First-principles data

With rev-vdW-DF2, we obtain for Cu(CF3C(O)CC(CF3)O)* → Cu* + CF3C(O)CC(CF3)O* on the Al/Cu-terminated θ-CuAl2(101) surface (remark: an earlier saddle may be higher) a Cu-C distance in the transition state (breaking bond) of 2.82 Å, a magnitude of the transition state's imaginary frequency (rigid slab) of 23 cm-1, a net Bader charge on the adsorbate in the transition state of -2.57 e and a zero-point correction to the forward barrier of 0.01 eV.